formula & symmetry & functional & result \\
\hline
KGdTeSe & R3m & r2SCAN+rVV10 & mean atoms-in-molecules (AIM) charge on K 0.79 e; mean atoms-in-molecules (AIM) charge on Gd 1.82 e; mean atoms-in-molecules (AIM) charge on Te -1.26 e; mean atoms-in-molecules (AIM) charge on Se -1.35 e \\
Sr2GaSi3 & Fmmm & r²SCAN & mean atoms-in-molecules (AIM) charge on Sr 1.31 e; mean atoms-in-molecules (AIM) charge on Ga -0.46 e; mean atoms-in-molecules (AIM) charge on Si -0.72 e \\
orthorhombic Y$_{2}$Al$_{3}$ & Cmce & r²SCAN & mean atoms-in-molecules (AIM) charge on Y 1.47 e; mean atoms-in-molecules (AIM) charge on Al -0.98 e \\
orthorhombic Th$_{3}$WN$_{6}$ & Cmc2$_{1}$ & r²SCAN & mean atoms-in-molecules (AIM) charge on Th 2.51 e; mean atoms-in-molecules (AIM) charge on W 2.35 e; mean atoms-in-molecules (AIM) charge on N -1.65 e \\
Y5NS5 & C2/m & r²SCAN & mean atoms-in-molecules (AIM) charge on Y 1.88 e; mean atoms-in-molecules (AIM) charge on N -2.05 e; mean atoms-in-molecules (AIM) charge on S -1.47 e \\
MnP3 & Pnma & r²SCAN & mean atoms-in-molecules (AIM) charge on Mn 0.72 e; mean atoms-in-molecules (AIM) charge on P -0.24 e \\
hexagonal ordered Sr$_{0.5}$Ca$_{0.5}$Te & P6$_{3}$/mmc & r2SCAN+rVV10 & mean atoms-in-molecules (AIM) charge on Sr 1.47 e; mean atoms-in-molecules (AIM) charge on Ca 1.48 e; mean atoms-in-molecules (AIM) charge on Te -1.48 e \\
Cd3GeO5 & P4/nmm & r²SCAN & mean atoms-in-molecules (AIM) charge on Cd 1.30 e; mean atoms-in-molecules (AIM) charge on Ge 2.42 e; mean atoms-in-molecules (AIM) charge on O -1.27 e \\
K3YTe2O9 & P63/mmc & r²SCAN & mean atoms-in-molecules (AIM) charge on K 0.87 e; mean atoms-in-molecules (AIM) charge on Y 2.31 e; mean atoms-in-molecules (AIM) charge on Te 3.39 e; mean atoms-in-molecules (AIM) charge on O -1.30 e \\
AlTi4Se4S4 & F-43m & r²SCAN & mean atoms-in-molecules (AIM) charge on Al 2.23 e; mean atoms-in-molecules (AIM) charge on Ti 1.72 e; mean atoms-in-molecules (AIM) charge on Se -1.23 e; mean atoms-in-molecules (AIM) charge on S -1.05 e \\
monoclinic NiRuAs & P2$_{1}$/m & r²SCAN & mean atoms-in-molecules (AIM) charge on Ni 0.10 e; mean atoms-in-molecules (AIM) charge on Ru 0.06 e; mean atoms-in-molecules (AIM) charge on As -0.15 e \\
C14H13N3O2S & P-1 & r2SCAN+rVV10 & mean atoms-in-molecules (AIM) charge on C 0.29 e; mean atoms-in-molecules (AIM) charge on H 0.06 e; mean atoms-in-molecules (AIM) charge on O -1.17 e; mean atoms-in-molecules (AIM) charge on N -0.94 e; mean atoms-in-molecules (AIM) charge on S 0.30 e \\
Ca3Pd7Ag2 & R-3m & r²SCAN & mean atoms-in-molecules (AIM) charge on Ca 1.42 e; mean atoms-in-molecules (AIM) charge on Pd -0.56 e; mean atoms-in-molecules (AIM) charge on Ag -0.17 e \\
trigonal TiMnAs$_{2}$ & P-3m1 & r²SCAN & mean atoms-in-molecules (AIM) charge on Ti 1.46 e; mean atoms-in-molecules (AIM) charge on Mn 0.91 e; mean atoms-in-molecules (AIM) charge on As -1.18 e \\
trigonal Y$_{6}$ZnGe$_{2}$S$_{14}$ & P3 & r²SCAN & mean atoms-in-molecules (AIM) charge on Y 2.06 e; mean atoms-in-molecules (AIM) charge on Zn 0.97 e; mean atoms-in-molecules (AIM) charge on Ge 1.44 e; mean atoms-in-molecules (AIM) charge on S -1.16 e \\
tetragonal Y$_{2}$Zn$_{7}$Ga & P-4m2 & r²SCAN & mean atoms-in-molecules (AIM) charge on Y 1.70 e; mean atoms-in-molecules (AIM) charge on Zn -0.43 e; mean atoms-in-molecules (AIM) charge on Ga -0.35 e \\
tetragonal Sc$_{5}$Cu$_{2}$Sb & I4/mcm & r²SCAN & mean atoms-in-molecules (AIM) charge on Sc 1.34 e; mean atoms-in-molecules (AIM) charge on Cu -2.09 e; mean atoms-in-molecules (AIM) charge on Sb -2.25 e \\
orthorhombic KTl$_{2}$Sb & Cmcm & r2SCAN+rVV10 & mean atoms-in-molecules (AIM) charge on K 0.77 e; mean atoms-in-molecules (AIM) charge on Tl -0.01 e; mean atoms-in-molecules (AIM) charge on Sb -0.74 e \\
CrCo6Ga5 & Cmmm & r²SCAN & mean atoms-in-molecules (AIM) charge on Cr 0.76 e; mean atoms-in-molecules (AIM) charge on Co -0.36 e; mean atoms-in-molecules (AIM) charge on Ga 0.28 e \\
tetragonal K$_{2}$MnCrCl$_{6}$ & I4/m & r2SCAN+U+rVV10 & mean atoms-in-molecules (AIM) charge on K 0.88 e; mean atoms-in-molecules (AIM) charge on Mn 1.47 e; mean atoms-in-molecules (AIM) charge on Cr 1.39 e; mean atoms-in-molecules (AIM) charge on Cl -0.77 e \\
rhombohedral NaSr$_{3}$NbO$_{6}$ & R-3c & r²SCAN & mean atoms-in-molecules (AIM) charge on Na 0.86 e; mean atoms-in-molecules (AIM) charge on Sr 1.59 e; mean atoms-in-molecules (AIM) charge on Nb 2.78 e; mean atoms-in-molecules (AIM) charge on O -1.40 e \\
Sc4SeS4 & C2/m & r²SCAN & mean atoms-in-molecules (AIM) charge on Sc 1.74 e; mean atoms-in-molecules (AIM) charge on Se -1.43 e; mean atoms-in-molecules (AIM) charge on S -1.39 e \\
Ca2Au & Pnma & r²SCAN & mean atoms-in-molecules (AIM) charge on Ca 1.28 e; mean atoms-in-molecules (AIM) charge on Au -2.56 e \\
orthorhombic Sc$_{2}$AuSi$_{3}$ & Fmmm & r²SCAN & mean atoms-in-molecules (AIM) charge on Sc 1.58 e; mean atoms-in-molecules (AIM) charge on Au -2.03 e; mean atoms-in-molecules (AIM) charge on Si -0.38 e \\